Computed values

BLYP run on NiCoZr2Ge2 [P-4m2, no. 115] (remark: doubtful: it includes the strain energy of another functional's geometry) finished: energy of mixing from ZrCoGe and ZrNiGe in the P4/nmm structure = 10.70 meV/atom